Computed values

Formula  Symmetry  System  Theory  Remark  Result
RbBS₃  P2₁/c  -  DFT (LDA)  -  hole mass (harmonic mean over directions) 1.198 m_e
CdZnAl₂Ga₂O₈  Imm2  -  DFT-PBEsol  doubtful  hole mass (harmonic mean over directions) 1.000 m_e
CdZnGeO₄  Pmma  -  DFT-PBEsol  doubtful  hole mass (harmonic mean over directions) 2.819 m_e
B6N3As2P  P31m  -  GFN1-xTB (tight binding)  -  hole mass (harmonic mean over directions) 0.314 m_e; shear modulus (Hill average) 139.8 GPa; Young's modulus (Hill average) 345.7 GPa; highest zone-centre vibration of the computed cell 937.7 cm⁻¹; energy of mixing from B2NP and B2NAs in the P3m1 structure 11.24 meV/atom; Poisson's ratio (Hill average) 0.236
BaSrHfTiO₆  Pmm2  -  DFT-PBE  doubtful  hole mass (harmonic mean over directions) 1.327 m_e
ScInN2  R-3m  -  DFT-PBE  -  hole mass (harmonic mean over directions) 0.418 m_e
Cs₂Rb₃KBr₆ (cesium rubidium potassium bromide)  Cmmm  -  DFT-PBE  doubtful  hole mass (harmonic mean over directions) 1.345 m_e
YSc2AlN4  I-4m2  -  DFT (LDA)  doubtful: the gap is so narrow that the bands may be inverted  hole mass (harmonic mean over directions) 0.297 m_e
ZrSiC₂  R3m  -  DFT-PBEsol  -  hole mass (harmonic mean over directions) 0.772 m_e
CdCl₂ (cadmium chloride)  R3̄m  -  PBE+D3(BJ)  doubtful  hole mass (harmonic mean over directions) 1.317 m_e
ordered Sn₀.₇₅Si₀.₂₅O₂  C2  -  DFT-PBEsol  -  hole mass (harmonic mean over directions) 2.254 m_e
Hf₂SiGeO₈  Immm  -  mBJ  -  hole mass (harmonic mean over directions) 2.027 m_e
Al₅InAs₄Sb₂  C222  -  DFT-PBEsol  -  hole mass (harmonic mean over directions) 0.207 m_e; energy of mixing from In3As2Sb and Al3As2Sb in the I-4m2 structure 8.381 meV/atom
Sn₂Ge₆TeSSe₆  Cm  -  rVV10  -  hole mass (harmonic mean over directions) 0.424 m_e; energy of mixing from SnGe3SSe3 and SnGe3TeSe3 in the Pm structure 6.233 meV/atom
Bi₂S₃ (bismuth sulfide)  -  freestanding sheet  DFT-PBE  doubtful  hole mass (harmonic mean over directions) 1.432 m_e
GaP₃O₉  Cc  -  r²SCAN+D3(BJ)  -  hole mass (harmonic mean over directions) 3.720 m_e
2H-WSSe  P63mc  sheet, 1 layer  PBE+D3(BJ)  -  hole mass (harmonic mean over directions) 0.470 m_e
Mg₃ZnSO₃  Amm2  -  mBJ  -  hole mass (harmonic mean over directions) 0.684 m_e
CsRbCaZnBr6  F-43m  -  PBE+D3  doubtful  hole mass (harmonic mean over directions) 1.202 m_e
CdCoC₂O₆  R3̄  -  DFT-PBE  doubtful  hole mass (harmonic mean over directions) 8.722 m_e
Ga4AlP4As  Imm2  -  PBE+D3(BJ)  -  hole mass (harmonic mean over directions) 0.214 m_e
ScAlMgO₄ (scandium aluminum magnesium oxide)  R3m  -  DFT-PBEsol  doubtful  hole mass (harmonic mean over directions) 2.017 m_e
YCl₃ (yttrium chloride)  C2/m  -  DFT (LDA)  -  hole mass (harmonic mean over directions) 1.374 m_e
Cs₄NaAgTa₂S₈  F222  -  DFT-PBE  -  hole mass (harmonic mean over directions) 2.173 m_e